At the r2SCAN+rVV10 with HSE06 band edges level, Si on Se's site in Ge4SeS3 [P-1] (an ordered alloy, in the growth that favours it most, with chemical potentials relative to the elements of -1.06 eV for Si and -0.48 eV for Se) (remark: not checked against measurements) shows a formation energy with the Fermi level at midgap of 2.81 eV.

At the rev-vdW-DF2 with HSE06 band edges level, a Mn substitutional on Pb (Mn_{Pb}) in clausthalite (PbSe) (using elemental reference phases for the atomic chemical potentials) (remark: not checked against measurements) shows a formation energy with the Fermi level at midgap of 0.56 eV and an equilibrium charge state for a mid-gap Fermi level of 0.00 e.

At the HSE06 hybrid DFT level, a Be substitutional on Ta (Be_{Ta}) in ferroelectric LiTaO₃ (using elemental reference phases for the atomic chemical potentials) (remark: a hybrid suits this metal reservoir poorly; not checked against measurements) shows a formation energy with the Fermi level at midgap of 6.45 eV, an equilibrium charge state for a mid-gap Fermi level of -3 e and a formation energy at the VBM for charge state -3 of 14.59 eV.

At the HSE06 hybrid DFT level, Ce on Ge's site in α-quartz GeO2 [P3121] (with the pure elements as reservoirs) (remark: a hybrid suits this metal reservoir poorly; not checked against measurements) shows a formation energy with the Fermi level at midgap of -4.06 eV, an equilibrium charge state for a mid-gap Fermi level of 0.00 e, a formation energy at the VBM for charge state +2 of -5.93 eV, a formation energy at the VBM for charge state +1 of -5.06 eV, a formation energy at the VBM for charge state 0 of -4.06 eV and a formation energy at the VBM for charge state -1 of 0.69 eV.

At the rev-vdW-DF2 with HSE06 band edges level, an interstitial Si atom (Siᵢ) in rhombohedral LaAlO₃ [R-3c] (using elemental reference phases for the atomic chemical potentials) (remark: a lower state may be missing; an unsure finite-size correction; not checked against measurements) shows a formation energy with the Fermi level at midgap of 5.43 eV and an equilibrium charge state for a mid-gap Fermi level of 4 e.

According to r2SCAN with HSE06 band edges, an interstitial Ni atom (Niᵢ) in zircon-type ZrSiO₄ (using elemental reference phases for the atomic chemical potentials) (remark: a lower state may be missing; not checked against measurements) has a formation energy with the Fermi level at midgap of 2.73 eV and an equilibrium charge state for a mid-gap Fermi level of 2 e.

At the HSE06 hybrid DFT level, Sn at a substitutional site (Sn_{Te}) in trigonal Te (using elemental reference phases for the atomic chemical potentials) (remark: an unsure finite-size correction; not checked against measurements) shows a formation energy with the Fermi level at midgap of 0.31 eV.

At the rev-vdW-DF2 with HSE06 band edges level, a S substitutional on As (S_{As}) in cubic ordered AlSb₀.₇₅As₀.₂₅ [P-43m] (ordered compound, μi set to the pure elements) (remark: not checked against measurements) shows a formation energy with the Fermi level at midgap of -0.28 eV and an equilibrium charge state for a mid-gap Fermi level of 1 e.

At the rev-vdW-DF2 with HSE06 band edges level, Sr on Al's site in MgAl2O4 spinel [Fd-3m] (with the pure elements as reservoirs) (remark: not converged with the cell's size; not checked against measurements) shows a formation energy with the Fermi level at midgap of 4.53 eV and an equilibrium charge state for a mid-gap Fermi level of -1 e.

According to HSE06 hybrid DFT, Be on Ga's site in Ga3AlP4 [P-43m] (an ordered alloy, with the pure elements as reservoirs) (remark: not checked against measurements) has a formation energy with the Fermi level at midgap of 0.33 eV, an equilibrium charge state for a mid-gap Fermi level of -1 e and a formation energy at the VBM for charge state -1 of 1.47 eV.

According to rev-vdW-DF2 with HSE06 band edges, an interstitial Si atom (Siᵢ) in stibnite (Sb₂S₃) (using elemental reference phases for the atomic chemical potentials) (remark: a lower state may be missing; not checked against measurements) has a formation energy with the Fermi level at midgap of -0.16 eV and an equilibrium charge state for a mid-gap Fermi level of 2 e.

At the HSE06 hybrid DFT level, an Ir substitutional on Mg (Ir_{Mg}) in sellaite (MgF₂) (using elemental reference phases for the atomic chemical potentials) (remark: a hybrid suits this metal reservoir poorly; not checked against measurements) shows a formation energy with the Fermi level at midgap of 8.36 eV, an equilibrium charge state for a mid-gap Fermi level of 1 e, a formation energy at the VBM for charge state +2 of 1.83 eV, a formation energy at the VBM for charge state +1 of 3.62 eV, a formation energy at the VBM for charge state 0 of 9.38 eV and a formation energy at the VBM for charge state -1 of 17.03 eV.

According to r2SCAN with HSE06 band edges, a Bi substitutional on Ti (Bi_{Ti}) in tausonite (SrTiO₃) (using elemental reference phases for the atomic chemical potentials) (remark: not checked against measurements) has a formation energy with the Fermi level at midgap of 8.14 eV and an equilibrium charge state for a mid-gap Fermi level of 1 e.

According to HSE06 hybrid DFT, interstitial Co in Aurivillius-phase SrBi2Ta2O9 [Cmc21] (with the pure elements as reservoirs) (remark: a lower state may be missing; a hybrid suits this metal reservoir poorly; not checked against measurements) has a formation energy with the Fermi level at midgap of -0.45 eV, an equilibrium charge state for a mid-gap Fermi level of 2 e, a formation energy at the VBM for charge state +4 of -6.91 eV, a formation energy at the VBM for charge state +3 of -5.93 eV, a formation energy at the VBM for charge state +2 of -4.20 eV and a formation energy at the VBM for charge state +1 of -1.39 eV.

According to r2SCAN+rVV10 with HSE06 band edges, an Ir substitutional on Mg (Ir_{Mg}) in tetragonal ordered Mg₀.₅Zn₀.₅Se [P-4m2] (ordered compound, μi set to the pure elements) (remark: not checked against measurements) has a formation energy with the Fermi level at midgap of 4.94 eV and an equilibrium charge state for a mid-gap Fermi level of 0.00 e.

According to rev-vdW-DF2 with HSE06 band edges, a Cu substitutional on Y (Cu_{Y}) in YAG (Y₃Al₅O₁₂) (using elemental reference phases for the atomic chemical potentials) (remark: not checked against measurements) has a formation energy with the Fermi level at midgap of 9.20 eV and an equilibrium charge state for a mid-gap Fermi level of -1 e.

According to HSE06 hybrid DFT, a Ru substitutional on Ba (Ru_{Ba}) in rhombohedral BaTiO₃ (using elemental reference phases for the atomic chemical potentials) (remark: a hybrid suits this metal reservoir poorly; not checked against measurements) has a formation energy with the Fermi level at midgap of 6.88 eV, an equilibrium charge state for a mid-gap Fermi level of 1 e, a formation energy at the VBM for charge state +4 of -0.38 eV, a formation energy at the VBM for charge state +2 of 2.88 eV, a formation energy at the VBM for charge state +1 of 4.80 eV and a formation energy at the VBM for charge state 0 of 7.47 eV.

According to rev-vdW-DF2 with HSE06 band edges, a Cd substitutional on Zr (Cd_{Zr}) in antiferroelectric PbZrO₃ (using elemental reference phases for the atomic chemical potentials) (remark: not checked against measurements) has a formation energy with the Fermi level at midgap of 7.08 eV and an equilibrium charge state for a mid-gap Fermi level of -2 e.

According to r2SCAN+rVV10 with HSE06 band edges, a Sc substitutional on Bi (Sc_{Bi}) in rhombohedral Bi₂Te₃ (using elemental reference phases for the atomic chemical potentials) (remark: not checked against measurements) has a formation energy with the Fermi level at midgap of -2.75 eV and an equilibrium charge state for a mid-gap Fermi level of 0.00 e.

According to r2SCAN with HSE06 band edges, a Ga substitutional on Zn (Ga_{Zn}) in cubic ordered ZnSe₀.₂₅S₀.₇₅ [P-43m] (ordered compound, μi set to the pure elements) (remark: not checked against measurements) has a formation energy with the Fermi level at midgap of 0.43 eV and an equilibrium charge state for a mid-gap Fermi level of 1 e.

According to r2SCAN+rVV10 with HSE06 band edges, a B substitutional on Te (B_{Te}) in rhombohedral Sb₂Te₃ [R-3m] (6c Wyckoff site, 3 Sb neighbors at an average of 3.00 Å, chemical potentials referenced to the elemental phases (Δμi = 0)) (remark: an unsure finite-size correction; not checked against measurements) has a formation energy with the Fermi level at midgap of 2.66 eV and an equilibrium charge state for a mid-gap Fermi level of -1 e.

According to r2SCAN with HSE06 band edges, a silver atom occupying a cerium lattice site in fluorite CeO₂ (Δμ_i = 0 for all elements, relative to the elemental phases) (remark: not checked against measurements) has a formation energy with the Fermi level at midgap of 12.85 eV and an equilibrium charge state for a mid-gap Fermi level of -1 e.

At the rev-vdW-DF2 with HSE06 band edges level, an interstitial Co atom (Coᵢ) in zincblende ZnS [F-43m] (using elemental reference phases for the atomic chemical potentials) (remark: a lower state may be missing; not checked against measurements) shows a formation energy with the Fermi level at midgap of 2.58 eV and an equilibrium charge state for a mid-gap Fermi level of 1 e.

According to rev-vdW-DF2 with HSE06 band edges, Rh on B's site in zinc-blende BP [F-43m] (with the pure elements as reservoirs) (remark: not converged with the cell's size; not checked against measurements) has a formation energy with the Fermi level at midgap of 3.07 eV and an equilibrium charge state for a mid-gap Fermi level of 0.00 e.

At the rev-vdW-DF2 with HSE06 band edges level, a Pd substitutional on Ta (Pd_{Ta}) in B-Ta₂O₅ (using elemental reference phases for the atomic chemical potentials) (remark: not checked against measurements) shows a formation energy with the Fermi level at midgap of 9.66 eV and an equilibrium charge state for a mid-gap Fermi level of -1 e.

According to HSE06 hybrid DFT, an interstitial Co atom (Coᵢ) in orthorhombic Si₂CN₄ [Aea2] (using elemental reference phases for the atomic chemical potentials) (remark: a lower state may be missing; a hybrid suits this metal reservoir poorly; not checked against measurements) has a formation energy with the Fermi level at midgap of 1.67 eV, an equilibrium charge state for a mid-gap Fermi level of 1 e, a formation energy at the VBM for charge state +2 of -2.96 eV, a formation energy at the VBM for charge state +1 of -1.22 eV, a formation energy at the VBM for charge state 0 of 2.41 eV and a formation energy at the VBM for charge state -1 of 6.27 eV.

At the r2SCAN+rVV10 with HSE06 band edges level, an interstitial Ag atom (Agᵢ) in cubic ordered Mg₀.₇₅Cd₀.₂₅Te [P-43m] (ordered compound, μi set to the pure elements) (remark: a lower state may be missing; not checked against measurements) shows a formation energy with the Fermi level at midgap of 0.82 eV and an equilibrium charge state for a mid-gap Fermi level of 1 e.

According to r2SCAN with HSE06 band edges, a bromine atom occupying an arsenic lattice site in luzonite Ga₃AlAs₄ (ordered compound, μ_i set to the pure elements) (remark: not checked against measurements) has a formation energy with the Fermi level at midgap of 1.31 eV and an equilibrium charge state for a mid-gap Fermi level of 2 e.

At the HSE06 hybrid DFT level, Cu on Si's site in HfSiO4 [I41/amd] (with the pure elements as reservoirs) (remark: not checked against measurements) shows a formation energy with the Fermi level at midgap of 7.92 eV, an equilibrium charge state for a mid-gap Fermi level of -2 e, a formation energy at the VBM for charge state +1 of 10.58 eV, a formation energy at the VBM for charge state 0 of 11.06 eV, a formation energy at the VBM for charge state -1 of 12.31 eV and a formation energy at the VBM for charge state -2 of 15.16 eV.

According to HSE06 hybrid DFT, an interstitial Ar atom (Arᵢ) in cubic ordered Mg₀.₁₂₅Zn₀.₈₇₅Se [F-43m] (ordered compound, μi set to the pure elements) (remark: a lower state may be missing; not checked against measurements) has a formation energy with the Fermi level at midgap of 3.78 eV, an equilibrium charge state for a mid-gap Fermi level of 0.00 e and a formation energy at the VBM for charge state 0 of 3.78 eV.

According to r2SCAN+rVV10 with HSE06 band edges, a Bi substitutional on Ge (Bi_{Ge}) in cristobalite-like GeSe₂ [I-42d] (using elemental reference phases for the atomic chemical potentials) (remark: not converged with the cell's size; not checked against measurements) has a formation energy with the Fermi level at midgap of 0.97 eV and an equilibrium charge state for a mid-gap Fermi level of -1 e.

At the rev-vdW-DF2 with HSE06 band edges level, a Se substitutional on O (Se_{O}) in α-Ga₂O₃ (using elemental reference phases for the atomic chemical potentials) (remark: not checked against measurements) shows a formation energy with the Fermi level at midgap of 6.42 eV and an equilibrium charge state for a mid-gap Fermi level of 0.00 e.